{"compound": "NbSnPb2O6", "space_group": "No. 123", "system": "at p = 12 GPa", "method": "DFT (PBE)", "volume per atom [A^3/atom]": 13}
{"compound": "bismuth telluride chloride", "space_group": "No. 186", "system": "+4.5% isotropic strain within the (0001) plane", "method": "PBE+D3(BJ)", "remark": "doubtful", "low-frequency dielectric constant": 29}
{"compound": "ZrO2", "space_group": "P42/nmc", "system": "+3% biaxial strain in the (110) plane", "method": "DFT (PBE)", "frequency of the lowest Γ-point optical mode (negative values denote imaginary frequencies) [1/cm]": 23.83, "direction-averaged optical dielectric constant": 5.427, "mean long-wavelength refractive index": 2.330, "experiment": "ZrO2 (tetragonal, P42/nmc): refractive index 2.05 (film, visible region, approximate); unstrained ZrO2 (tetragonal, P42/nmc): electronic permittivity 4.9 (average over directions)"}
{"compound": "Ga3LuO6", "space_group": "No. 146", "method": "DFT (PBE)", "volume per atom [A^3/atom]": 11}
{"compound": "Co4Al3Fe", "space_group": "Im-3m", "method": "PW91", "magnetic moment [μ_B/atom]": 0.6}
{"compound": "antifluorite lithia", "system": "+1.2% isotropic strain within the (001) plane", "method": "DFT (PBEsol)", "E(ε) − E(0) [meV/atom]": 1.590, "average in-plane stress (σxx + σyy)/2 (tensile > 0) [GPa]": 2.608}
{"compound": "zinc-blende cadmium sulphide", "space_group": "No. 216", "method": "HSE06@PBE", "computed electronic band gap [eV]": 2.0, "experiment": "band gap 2.42 eV (sphalerite, 298 K)"}
{"compound": "InSc2N3", "space_group": "No. 164", "method": "DFT (PBEsol)", "average electron effective mass [m_0]": 0.49}